With DFT-HSE06, we obtain for a (010) slab of Ba$_{2}$RuOF$_{6}$ (Cc, no. 9) (F-terminated, with F and Ba beneath, from the bulk band edges) an electron affinity of 5.55 eV.
With r²SCAN+rVV10 with HSE06 band edges, we obtain for a C-for-Sb substitution ($\mathrm{C_{Sb}}$) in CdGaSbS (R3m, no. 160) (growth conditions most conducive to defect formation) a formation energy with Fermi level at valence band top (charge 0) of 2.47 eV and a formation energy with Fermi level at valence band top (charge -1) of 2.50 eV.
Calculations on interstitial H in HfSiO4 (I41/amd) (in the growth that favours it most) with r²SCAN with HSE06 band edges yield a formation energy with Fermi level at valence band top (charge +1) of -1.83 eV and a formation energy with Fermi level at valence band top (charge -1) of 7.38 eV.
Calculations on a (10-10) slab of Y$_{6}$FeSb$_{2}$ (P-62m, no. 189) (Y-terminated, with Sb and Y beneath) with r²SCAN+rVV10 yield a surface energy of 1.03 J/m2.
With DFT-r2SCAN, we obtain for a (001) slab of Tm$_{2}$Mo$_{3}$Si$_{4}$ (P2$_{1}$/c, no. 14) (terminated by a half-occupied layer of Mo, with Tm beneath) a surface energy of 2.28 J/m2.
Calculations on C$_{16}$H$_{17}$CuNO$_{4}$S (P-1, no. 2) with r²SCAN+rVV10 yield a nearest neighbours (H–C) of 1.08 Å, a nearest neighbours (C–O) of 1.26 Å, a nearest neighbours (N–C) of 1.34 Å, a nearest neighbours (C–C) of 1.39 Å, a nearest neighbours (C–S) of 1.76 Å and a nearest neighbours (Cu–O) of 1.97 Å.
With r²SCAN with HSE06 band edges, we obtain for a S-for-F substitution ($\mathrm{S_{F}}$) in alpha-GaF$_{3}$ (remark: further charges may be stable) a unpaired electrons (charge +3) of 0.00, a unpaired electrons (charge +1) of 0.00, a unpaired electrons (charge 0) of 1 and a unpaired electrons (charge -1) of 0.00.
Calculations on a Sr-for-Ag substitution ($\mathrm{Sr_{Ag}}$) in AgCuCdSnSe$_{4}$ (I-4, no. 82) (growth conditions most conducive to defect formation) with r²SCAN+rVV10 with HSE06 band edges yield a formation energy with Fermi level at valence band top (charge +1) of 1.15 eV and a formation energy with Fermi level at valence band top (charge 0) of 1.75 eV.
With r²SCAN+rVV10, we obtain for VOF$_{3}$ (P2$_{1}$/c, no. 14) a layer thickness between outermost nuclei of 4.07 Å, a layer spacing in the crystal of 5.73 Å and a shortest contact between layers of 2.72 Å.
With DFT-r2SCAN, we obtain for a (0001) slab of Dy$_{2}$Co$_{7}$B$_{3}$ (P6/mmm, no. 191) (terminated by 3 Co, with Dy beneath) a work function of 4.61 eV.
With r²SCAN with HSE06 band edges, we obtain for the N vacancy ($\mathrm{V_{N}}$) in CsLiCN$_{2}$ (P2/c, no. 13) a unpaired electrons (charge +1) of 0.00, a unpaired electrons (charge 0) of 1 and a unpaired electrons (charge -1) of 0.00.
Calculations on the H interstitial ($\mathrm{H_{i}}$) in Y$_{4}$C$_{7}$ (P2$_{1}$/c, no. 14) with r²SCAN with HSE06 band edges yield a transition level above valence band (+1/0) of 0.30 eV and a transition level below conduction band (+1/0) of 0.00 eV.
Calculations on a (0001) slab of Ba$_{3}$Ta$_{6}$Si$_{4}$O$_{26}$ (P-62m, no. 189) (terminated by 6 O, with 3 Ta beneath, from the bulk band edges) with DFT-HSE06 yield an electron affinity of 4.45 eV.
With r²SCAN+rVV10, we obtain for a (100) slab of MgHg$_{2}$S$_{3}$ (Cmc2$_{1}$, no. 36) (HgS-terminated, with MgS beneath) a surface energy of 0.34 J/m2.
Calculations on the (210) surface of NH4BPO4F (P213) (ending in half a plane of F over HB2O) with DFT-r2SCAN yield a filled surface states above valence top of 0.84 eV, an empty surface states below conduction bottom of 0.17 eV and a tensile surface stress averaged over directions of 0.6 N/m.
With DFT-r2SCAN, we obtain for a (010) slab of Cu$_{3}$Co(PO$_{4}$)$_{4}$ (Pm, no. 6) (terminated by 2 O, with Cu$_{2}$P$_{2}$O$_{4}$ beneath) a work function of 8.25 eV.